## SiIN(C(CH3)(NCH3))(CH3) adsorbed on Co/Si-terminated CoSi2(110)
optB88-vdW//rev-vdW-DF2 results
remark: the same calculation in rev-vdW-DF2 missed its lab check
formation energy, gas references CH$_{4}$, NH$_{3}$, SiH$_{4}$, HI and H$_{2}$: 1.31 eV